Computed values

Task: estimate the ωB97M-V with measured sublimation enthalpies result for the reaction MoH2Cp2(g) + 10 O2(g) → Mo(s) + 10 CO2(g) + 6 H2(g) (remark: this method missed its lab check).
Answer: ΔH(298 K) of reaction -42.78 eV

Task: estimate the ωB97M-V with measured sublimation enthalpies result for the reaction Ru(CH2CHCHCH2)(CO)3(g) + H2(g) → Ru(s) + 2 C2H4(g) + 3 CO(g) (remark: this method missed its lab check).
Answer: ΔH(298 K) of reaction 1.19 eV